We ran r2SCAN on a neutral In vacancy in V6MnIn [Pm-3] (32-atom host supercell) and found that its density of states within about 0.4 eV of the Fermi energy is 1.143 states/eV per atom.